Simulation summary

Q: What does hybrid DFT (HSE06) give for a neutral Rh vacancy in La4Rh (I41/amd) (30-atom cell)?
A: The density of states within about 0.4 eV of the Fermi level is 1.034 states/eV per atom.

Q: What does rev-vdW-DF2 give for TaCl₃Br (C2/m, No. 12)?
A: The formation energy is -1.41 eV/atom.

Q: What does r2SCAN+SOC give for the (010) surface of CdSiN2 (Pna21) (16.7 Å film) (remark: doubtful: it includes the strain energy of another functional's geometry)?
A: The surface energy is 1.92 J/m2.

Q: What does HSE03 give for MgNiIn (010) (Pnma, No. 62) (10.7 Å slab)?
A: The density of states within about 0.2 eV of the Fermi level is 0.424 states/eV per atom.

Task: estimate the DFT (PBEsol) result for BaMnFeAs₂ (100) (I4̄m2, No. 119) (5.9 Å slab).
Answer: density of states within about 0.2 eV of the Fermi level 0.765 states/eV per atom, spin polarisation near the Fermi level -21.61 % and largest spin moment on one atom 2.874 μB

Q: What does DFT (r2SCAN) give for neutral antisite carbon on the nitrogen sublattice (next to 4 Ta) in Ta₃NbC₂N₂ (P3m1, No. 156) (supercell size: 32 atoms, reference: pure elements)?
A: The formation energy is 1.54 eV.

Task: estimate the AM05 result for a palladium substitutional on silver in Ca₃Ag₂Al₇ (R3̄m, No. 166) (1 out of 8) (remark: doubtful: it includes the strain energy of another functional's geometry).
Answer: substitution energy -1.21 eV

Q: What does DD-RSH-CAM give for Sn3GeS3Se5 (Pm)?
A: The calculated widest gap near the Fermi level is 1.183 eV and the calculated gap between filled and empty levels is 1.183 eV.